DFT (r2SCAN) predicts that an extra Ta atom in hydrogenated amorphous silicon nitride (SiN:H) with 20% H (charge +2, Fermi level at mid-gap, mean over cells' lowest sites) (remark: not checked against measurements; the glass is a bond-switching model; the glass settled further in some cells) has an incorporation energy with respect to bulk Ta of 3.31 eV and a solution energy relative to a free Ta atom of -4.60 eV.